[DFT-PBEsol] MgInAlSe4 (space group I-4, tetragonal), under biaxial strain of +1% in the (110) plane: lowest optical phonon at the zone centre (negative if imaginary) = 66.25 cm⁻¹, mean electronic relative permittivity = 6.190, long-wavelength refractive index (mean over directions) = 2.488
[PET-MAD-S 1.6 (machine-learned potential)] ordered Ir3Si0.5Ge0.5 (space group I-42m, tetragonal), uniaxial strain ε = +2.25% along [001]: lowest optical phonon at the zone centre (negative if imaginary) = 44.21 cm⁻¹
[DFT-r2SCAN] TaCuAl (space group Imma): lowest optical phonon at the zone centre (negative if imaginary) = 119.4 cm⁻¹
[rVV10] TaPtS3Se (space group P3m1, trigonal): lowest optical phonon at the zone centre (negative if imaginary) = 12.64 cm⁻¹